A neutral cadmium antisite on the magnesium site in Mg₃CdSe₄ in #215 (32-atom supercell) was studied in HSE06, where its computed width of the largest electronic gap close to E_F equals 2.857 eV and its computed E_gap (HOMO-LUMO) equals 2.857 eV.
Within LDA, a neutral hydrogen interstitial in Sn₂Te₃ in #166 (35-atom supercell) is found to have a density of electronic states g(E) within roughly 0.4 eV on either side of the Fermi level of 0.497 states/eV per atom.